The band of the antisymmetric Si-O stretch of O bonded to two Si (one mode per cell) at the reacting site before the step O-SiH2I* + H2O → O-SiH2(OH)* + HI (earlier: SiH2I2 binds at O-H and loses I as HI) on (101) surface of α-cristobalite SiO2 with 4.9 Q³ silanols/nm² (1.6 nm² cell) was studied in GGA-PBEsol (remark: not checked against measurements; rough, from few k-points), where its infrared intensity (per cell, summed over both in-plane directions) equals 150 km/mol.
Within r2SCAN+rVV10, the band of the Si-H stretch of SiH bonded to three Si (one mode per cell) at the reacting site after the step SiH3CH3(g) → SiH2CH3* + H* (at neighbouring atoms of two dimers in one row (bare Si and bare Ge)) on bare Si(001)-2×1 (2.4 nm² cell) (remark: not checked against measurements; this method's intensities are noisy on Si and Ge, and weak ones by twofold or more; the product may have lower forms) is found to have an infrared intensity (per cell, field normal to the surface) of 15 km/mol.